Compound	System	Theory	Remark	Result
bare, unpassivated (-111) surface of the monoclinic polymorph of HfO2	surface O atom (bonded to 2 Hf, and to Si of the adsorbate; 0.1 Å above the adsorbate-free surface's top heavy atom) beside reacted SiI4 (split into I3Si (on Hf and O) and I (on Hf)), surface coverage 0.76 nm⁻²	HSE06 ΔSCF on r2SCAN+rVV10 geometries	its lab check passed, but had no case like this; other products may be lower	O 1s BE (vs. E_vac of the adsorbate-free surface, one-point calibration to experiment) 536.77 eV; O 1s core-level shift with respect to the substrate line 1.29 eV
amorphous SiO2 after drying, with 1.4 free OH/nm² and exposed, strained Si centers	surface O atom (bonded to 2 Si, and to Ta of the adsorbate; 0.3 Å below the adsorbate-free surface's top heavy atom) beside intact adsorbed Ta(NMe2)5, surface coverage 0.69 nm⁻²	r2SCAN ΔSCF on r2SCAN+rVV10 geometries	its lab check passed, but had no case like this; one small patch, and a learned potential made the glass; the surface is metastable, as it has a lower form; at best metastable, as a reacted form is lower	O 1s BE (vs. E_vac of the adsorbate-free surface, one-point calibration to experiment) 537.43 eV; O 1s core-level shift with respect to the substrate line -0.74 eV; O 1s initial-state shift vs. the substrate line 0.20 eV; ΔBE_final(O 1s) vs. substrate peak -0.94 eV
hydroxylated m-ZrO2(-111) at a bridging OH coverage of 4.5 nm⁻²	O atom (bonded to H and P; donating an H bond to O; one of 2 alike) of intact adsorbed BuPO3H2, surface coverage 0.75 nm⁻²	HSE06 ΔSCF on r2SCAN+rVV10 geometries	its lab check passed, but had no case like this; at best metastable, as a reacted form is lower	O 1s BE (vs. E_vac of the adsorbate-free surface, one-point calibration to experiment) 537.34 eV; O 1s core-level shift with respect to the substrate line 2.71 eV
clean wurtzite ZnO(10-10)	surface O atom (bonded to 4 Zn; level with the adsorbate-free surface's top heavy atom) beside reacted ClF3 (split into ClF2 (on O and Zn) and F (on Zn)), surface coverage 0.75 nm⁻²	HSE06 ΔSCF on r2SCAN+rVV10 geometries	its lab check passed, but had no case like this; other products may be lower	O 1s BE (vs. E_vac of the adsorbate-free surface, one-point calibration to experiment) 534.91 eV; O 1s core-level shift with respect to the substrate line -0.46 eV
hydroxylated (1-102)-oriented α-Al2O3 slab with 4.1 singly coordinated and 4.1 bridging OH groups per nm²	surface O atom (bonded to 3 Al, and to Hf of the adsorbate; 1.2 Å below the adsorbate-free surface's top heavy atom) beside intact adsorbed HfCl4, surface coverage 0.82 nm⁻²	HSE06 ΔSCF on r2SCAN+rVV10 geometries	its lab check passed, but had no case like this; a bond of the surface opens	O 1s BE (vs. E_vac of the adsorbate-free surface, one-point calibration to experiment) 535.55 eV; O 1s core-level shift with respect to the substrate line -0.21 eV